Calculated properties

r²SCAN+rVV10 gives Ta2SiC (space group P63/mmc) an adhesion energy per unit area on Al(001) calculated with r2SCAN+rVV10 of 1.88 J/m^2, an interfacial energy γ with the aluminum (001) surface calculated using r2SCAN+rVV10 of 1.72 J/m^2 and a wetting ratio with the aluminum (001) surface calculated using r2SCAN with the rVV10 van der Waals correction of 0.77.
r²SCAN+rVV10 predicts that WTa3CN3 (space group Pmm2) (partner: Al(001)) has an adhesion energy per unit area on Al(001) calculated with r2SCAN+rVV10 of 5.47 J/m^2.
r²SCAN+rVV10 predicts that Al15Nb2TaZr2 (space group I4/mmm) has an adhesion energy per unit area on Al(001) calculated with r2SCAN+rVV10 of 3.71 J/m^2.